DFT results

r²SCAN with semicore states gives a Zn atom (bonded to 4 O at 1.93 to 2.03 Å) (the lower in coupling of 2 such) in a-InGaZnO (In:Ga:Zn = 1:3:6) (sample 8, generated by quenching, no defect introduced) (remark: such values missed their lab check; a learned potential made the glass) a C_Q(⁶⁷Zn) of -19.5 MHz.
LAK on r²SCAN geometries predicts that a Zn atom (bonded to 4 O; 2.74 Å from the defect) at an O vacancy holding one H (charge +1; as H on metal; the missing O was bonded to 4 Zn; nearest metals Zn at 1.8 Å, Zn at 1.9 Å, Zn at 2.6 Å, Zn at 2.7 Å and Zn at 3.1 Å) in amorphous gallium-zinc oxide (1:5 Ga:Zn) (remark: such values missed their lab check; a learned potential made the glass; the sign means little, as η is near 1) has a C_Q(⁶⁷Zn) of -25.2 MHz.